Formula	System	Theory	Remark	Electron affinity (EA) [eV]
GeSb2Se4	two-dimensional crystal, in-plane strain: -1%, biaxial	rev-vdW-DF2	doubtful	5.6
chromium molybdenum oxide CrMoO6	two-dimensional crystal, in-plane strain: -0.5%, biaxial	rSCAN	doubtful	7.7
ZrSSe	two-dimensional crystal	rSCAN	doubtful	5.2
HfSTe	sheet, +3.6% biaxial strain in its plane	DFT-PBEsol	doubtful	4.6
tungsten telluride WTe2	two-dimensional crystal	DFT-r2SCAN	-	3.8
silver chloride AgCl	two-dimensional crystal	DFT-PBEsol	-	4.9
molybdenum oxide MoO3	two-dimensional crystal, in-plane strain: -1.2%, biaxial	HSE06@PBE	-	6.5
ZrNCl	two-dimensional crystal	revPBE	-	4.7
GeSSe	sheet, +0.8% biaxial strain in its plane	DFT-r2SCAN	doubtful	5.6
Ga4Se3S	sheet	PBE+D3(BJ)	doubtful	3.9
WMoS4	sheet	DFT-r2SCAN	-	5.8
aluminum nitride AlN	two-dimensional crystal, in-plane strain: +0.8%, biaxial	DFT-PBE	-	2.5